DFT results

(110) cubic PtSrBa surface in #216, 5.3 Å film
functional: r2SCAN meta-GGA
average distance from each atom to its closest neighbor: 2.990 angstrom
vertical distance between the film's topmost and bottommost nuclei: 3.034 angstrom
shortest nearest-neighbor distance: 2.976 angstrom

(11$\bar{2}$0) rhombohedral NiPtO$_2$ surface in #166, 7.1 Å film
functional: GGA-PBEsol
remark: not the ground state
average distance from each atom to its closest neighbor: 1.910 angstrom
vertical distance between the film's topmost and bottommost nuclei: 5.672 angstrom
shortest nearest-neighbor distance: 1.882 angstrom

(11$\bar{2}$0) rhombohedral Hf$_2$S$_3$ surface in #148, 6.1 Å film
functional: r2SCAN meta-GGA
average distance from each atom to its closest neighbor: 2.469 angstrom
vertical distance between the film's topmost and bottommost nuclei: 5.608 angstrom
shortest nearest-neighbor distance: 2.395 angstrom

(100) monoclinic Sn$_6$Au$_2$Pd surface in #12, 5.0 Å film
functional: r2SCAN meta-GGA
average distance from each atom to its closest neighbor: 2.752 angstrom
vertical distance between the film's topmost and bottommost nuclei: 4.575 angstrom
shortest nearest-neighbor distance: 2.690 angstrom

Ca2Pd2Ga in C2/c, (100) surface, 4.8 Å film
functional: r2SCAN meta-GGA
average distance from each atom to its closest neighbor: 2.623 angstrom
vertical distance between the film's topmost and bottommost nuclei: 2.981 angstrom
shortest nearest-neighbor distance: 2.494 angstrom

(001) orthorhombic In$_2$Sr$_3$P$_4$ surface in #58, 4.3 Å film
functional: HSE06 hybrid DFT
average distance from each atom to its closest neighbor: 2.641 angstrom
vertical distance between the film's topmost and bottommost nuclei: 2.276 angstrom
shortest nearest-neighbor distance: 2.479 angstrom

La$_2$MgP$_2$, (100) thin film, about 12 Å thick (on the ordered crystal's own axes), with Sm for the outermost La
functional: GGA-PBEsol
average distance from each atom to its closest neighbor: 2.780 angstrom
vertical distance between the top and bottom atoms: 10.09 angstrom
substituent–host nearest-neighbor distance in the film: 2.883 angstrom

(11$\bar{2}$0) hexagonal GaTi$_4$GeN$_2$ surface in #187, 4.5 Å film
functional: r2SCAN meta-GGA
average distance from each atom to its closest neighbor: 2.150 angstrom
vertical distance between the film's topmost and bottommost nuclei: 2.892 angstrom
shortest nearest-neighbor distance: 1.929 angstrom

(110) half-Heusler GaLiSi surface, 22.6 Å film
functional: r2SCAN meta-GGA
average distance from each atom to its closest neighbor: 2.497 angstrom
vertical distance between the film's topmost and bottommost nuclei: 20.97 angstrom
shortest nearest-neighbor distance: 2.418 angstrom

(100) orthorhombic BiPd$_3$ surface in #51, 7.0 Å film
functional: r2SCAN meta-GGA
average distance from each atom to its closest neighbor: 2.807 angstrom
vertical distance between the film's topmost and bottommost nuclei: 4.815 angstrom
shortest nearest-neighbor distance: 2.791 angstrom

InGa3As4 in Amm2
functional: HSE06 hybrid DFT
average distance from each atom to its closest neighbor: 2.479 angstrom
lattice constant a: 4.091 angstrom
unit cell dimension b: 9.916 angstrom
c: 10.12 angstrom
In–neighbour distance averaged over the 4 closest atoms: 2.604 angstrom
Ga–neighbour distance averaged over the 4 closest atoms: 2.485 angstrom

monoclinic HfSeTe in #8, freestanding sheet, 1 layer
functional: r²SCAN+D3(BJ)
average distance from each atom to its closest neighbor: 2.732 angstrom
vertical distance between the top and bottom atoms: 3.700 angstrom
lattice constant a: 3.874 angstrom
unit cell dimension b: 20.07 angstrom